First-principles data

[HSE06@PBE] InGaAlP3 (P3m1), uniaxial [1-100] strain of -0.75%: computed Eg^dir = 1.736 eV
[SCAN] TiPtSiGe (Pmn2_1): D(E) averaged from about 0.2 eV below to about 0.2 eV above EF = 0.348 states/eV per atom
[GGA-PBEsol] Al4PAs3 (Pmm2): formation energy = -0.5 eV/atom
[SevenNet-0 (machine-learned potential)] Sr2NiTeO6 (P4/mcc) (remark: not the ground state): maximum zone-centre phonon frequency ω_max of the modelled cell = 687.8 cm⁻¹, energy relative to the I4/m ordering = 89.28 meV atom⁻¹